## molybdenum mononitride (#194), -0.5% biaxial strain in the (11-20) plane
HSE results
density of states within about 0.2 eV of the Fermi level: 0.274 states/eV per atom
energy relative to the unstrained cell: 1.306 meV/atom
mean in-plane stress, positive in tension: -4.315 GPa

## YAg2Ga2 (#139)
GGA-PBEsol results
density of states within about 0.2 eV of the Fermi level: 0.527 states/eV per atom

## Zr3Se (Cmcm)
r²SCAN results
density of states within about 0.2 eV of the Fermi level: 0.561 states/eV per atom
shear modulus (Hill average): 55.05 GPa
Young's modulus (Hill average): 142.8 GPa
Poisson's ratio (Hill average): 0.297
longitudinal speed of sound in a polycrystal: 5.208 km/s
transverse speed of sound in a polycrystal: 2.798 km/s

## BaSc2FeO6 (#148)
r²SCAN results
remark: doubtful
density of states within about 0.2 eV of the Fermi level: 0.454 states/eV per atom
spin polarisation near the Fermi level: 100 %

## discandium carbide (#164), -2.25% biaxial strain in the (0001) plane, other dimensions held
OFR2 results
density of states within about 0.2 eV of the Fermi level: 0.737 states/eV per atom
mean Fermi velocity: 2.178 10⁵ m/s
energy relative to the unstrained cell: 16.45 meV/atom
mean in-plane stress, positive in tension: -6.387 GPa

## NbRuCu4 (#216)
BLYP results
density of states within about 0.2 eV of the Fermi level: 0.688 states/eV per atom

## NaVS2 (R3m), +1% uniaxial strain along [11-20]
r²SCAN results
remark: not the ground state; doubtful: the cells may be in different spin or electronic states, so their differences needn't come from the stated change
density of states within about 0.2 eV of the Fermi level: 0.611 states/eV per atom
mean Fermi velocity: 1.040 10⁵ m/s
largest spin moment on one atom: 1.880 μB

## L10 FeNi (#123)
PBEsol+SOC results
density of states within about 0.2 eV of the Fermi level: 0.638 states/eV per atom
largest spin moment on one atom: 2.534 μB
largest orbital moment on one atom, in size: 0.052 μB
lab value: Fe0.5Ni0.5 (alloy, Fm-3m): ordered moment = 2.6 μB (for Fe, neutron diffraction and magnetometry)

## Pt3Se (#63), at 12 GPa
HSE results
remark: doubtful: it relaxed to a cell whose proportions differ from the given one's by over 8%
density of states within about 0.2 eV of the Fermi level: 0.293 states/eV per atom

## La4Ru4AlGa (#5), -2.4% biaxial strain in the (100) plane
TASK results
density of states within about 0.2 eV of the Fermi level: 0.470 states/eV per atom

## FeTi2Te4 (#12)
vdW-DF-C09 results
density of states within about 0.2 eV of the Fermi level: 0.765 states/eV per atom

## Hf3MoCo2Ge3 (Amm2)
HSE results
density of states within about 0.2 eV of the Fermi level: 0.298 states/eV per atom
shear modulus (Hill average): 103.2 GPa
Young's modulus (Hill average): 260.6 GPa
Poisson's ratio (Hill average): 0.263
longitudinal speed of sound in a polycrystal: 5.294 km/s
transverse speed of sound in a polycrystal: 3.003 km/s

## WNi5Al4 (#123)
HSE results
density of states within about 0.2 eV of the Fermi level: 0.444 states/eV per atom

## Hf6ScGaN (#216)
r²SCAN results
density of states within about 0.2 eV of the Fermi level: 1.068 states/eV per atom

## Fe6CoSi (#123), +1% biaxial strain in the (110) plane
r²SCAN results
density of states within about 0.2 eV of the Fermi level: 0.635 states/eV per atom
spin polarisation near the Fermi level: -45.35 %
largest spin moment on one atom: 2.566 μB

## LaY2B6 (#166)
MS2 results
density of states within about 0.2 eV of the Fermi level: 0.417 states/eV per atom

## Ba2CoAu (#160)
r²SCAN results
density of states within about 0.2 eV of the Fermi level: 1.412 states/eV per atom
spin polarisation near the Fermi level: -45.31 %
largest spin moment on one atom: 1.852 μB

## Mo4Cu3 (#69)
HISS results
remark: doubtful: it relaxed to a cell whose proportions differ from the given one's by over 8%
density of states within about 0.2 eV of the Fermi level: 0.554 states/eV per atom

## Zr2TiCu3 (#123)
HSE results
density of states within about 0.2 eV of the Fermi level: 0.412 states/eV per atom
spin polarisation near the Fermi level: -9.33 %
largest spin moment on one atom: 1.013 μB

## MnP-type MoAs (Pnma), -2% biaxial strain in the (001) plane
GGA-PBEsol results
density of states within about 0.2 eV of the Fermi level: 0.589 states/eV per atom
energy relative to the unstrained cell: 11.21 meV/atom
mean in-plane stress, positive in tension: -5.740 GPa

## Sc2PSe (#59), on the lattice of Sc2AsSe
vdW-DF3-opt1 results
density of states within about 0.2 eV of the Fermi level: 0.380 states/eV per atom

## SnGeTe3 (#162), -3% biaxial strain in the (0001) plane, other dimensions held
MGGAC results
density of states within about 0.2 eV of the Fermi level: 0.268 states/eV per atom

## Zr6Al2PN (#12)
r²SCAN results
density of states within about 0.2 eV of the Fermi level: 0.548 states/eV per atom

## AlB2-type HfB2 (P6/mmm)
HSE results
density of states within about 0.2 eV of the Fermi level: 0.082 states/eV per atom